Formula  Symmetry  Case  Functional  Remark  Result  lab value
Cu3Os4O12  C2/m  -  r²SCAN+U  -  theoretical Eg^dir 0.60 eV  -
Cu₂O (cuprous oxide)  Pn3̄m, no. 224  -  r²SCAN+U+rVV10  -  theoretical Eg^dir 0.97 eV  band gap = 2.17 eV (cubic, 298 K)
AlCr₃Fe₅NNi₃O₁₅  Cm, no. 8  -  r²SCAN  -  theoretical Eg^dir 1.20 eV  -
BaCu₂O₃  I4₁/amd, no. 141  -  HSE06  -  theoretical Eg^dir 2.76 eV; calculated density 5.99 g/cm^3; formation energy with respect to competing phases 37 meV atom⁻¹  -
Ag4TeO5  I4/m  -  HSE06  -  theoretical Eg^dir 1.01 eV  -
CoS (cobalt(II) sulfide)  P4₂/mnm, no. 136  -  r²SCAN  -  theoretical Eg^dir 0.37 eV  -
CsPbSe₄V  P2₁2₁2₁, no. 19  -  HSE06  -  theoretical Eg^dir 2.09 eV; theoretical Eg (with SOC) 1.94 eV  -
O₆PdSiTe  P312, no. 149  -  HSE06  -  theoretical Eg^dir 3.63 eV  -
As2TeSeS  P21/c  -  HSE06  -  theoretical Eg^dir 1.66 eV; theoretical Eg (with SOC) 1.37 eV  -
CrO₄Re  P1̄, no. 2  -  r²SCAN+U  -  theoretical Eg^dir 0.62 eV  -
Fe₁₃Mg₃O₃₂V₈  C2/m, no. 12  -  r²SCAN  -  theoretical Eg^dir 0.19 eV  -
HfLa₂O₅  C2/c, no. 15  -  r²SCAN  -  theoretical Eg^dir 4.21 eV  -
O₄SeTe  Pmc2₁, no. 26  -  HSE06  -  theoretical Eg^dir 4.20 eV  -
Al2GeTe  I-42d  -  HSE06  -  theoretical Eg^dir 1.61 eV  -
Cd2Zn3Se5  I-4m2  -  HSE06  -  theoretical Eg^dir 1.88 eV  -
Co₂FeRuS₅  C2/m, no. 12  -  r²SCAN+rVV10  -  theoretical Eg^dir 0.26 eV  -
Cu₂O₄Ta  Ccc2, no. 37  -  r²SCAN  -  theoretical Eg^dir 0.52 eV  -
SrGa2Ge2O8  P21/c  -  r²SCAN  -  theoretical Eg^dir 3.94 eV  -
FeS₆Sc₂Ta  P3m1, no. 156  -  r²SCAN+rVV10  -  theoretical Eg^dir 0.19 eV  -
wulfenite (lead molybdate)  I4₁/a, no. 88  -  HSE06  -  theoretical Eg^dir 3.88 eV  -
GeO₂Si₂  P2₁, no. 4  -  r²SCAN  -  theoretical Eg^dir 0.97 eV  -
NdCoO3  R-3c  no spin  r²SCAN+U  4f levels left out  theoretical Eg^dir 1.60 eV  -
CuF₇SrZn  C2/c, no. 15  -  r²SCAN  -  theoretical Eg^dir 0.77 eV  -
Cu₃O₄Pt  Pmna, no. 53  -  r²SCAN+U+rVV10  -  theoretical Eg^dir 1.35 eV  -
KScTeS  R3m  -  r²SCAN+rVV10  -  theoretical Eg^dir 1.61 eV  -
GeO₄Pd  P2/m, no. 10  -  r²SCAN  -  theoretical Eg^dir 0.66 eV  -
AgCsI₂  Cmc2₁, no. 36  -  HSE06  -  theoretical Eg^dir 3.54 eV  -
GeSSe₂  Pna2₁, no. 33  -  HSEsol  -  theoretical Eg^dir 2.54 eV; calculated density 4.19 g/cm^3; formation energy with respect to competing phases 28 meV atom⁻¹  -
O₄TiV  Amm2, no. 38  -  r²SCAN+U  -  theoretical Eg^dir 1.29 eV  -
O₆ScSr₃Ti  R3̄c, no. 167  -  r²SCANh  -  theoretical Eg^dir 1.69 eV; calculated density 4.97 g/cm^3  -
GaGeN₅Si₂  Cm, no. 8  -  r²SCAN  -  theoretical Eg^dir 3.12 eV  -
CaF₆Rh  R3̄, no. 148  -  HSE06  -  theoretical Eg^dir 2.40 eV; calculated density 3.27 g/cm^3; formation energy with respect to competing phases 6 meV atom⁻¹  -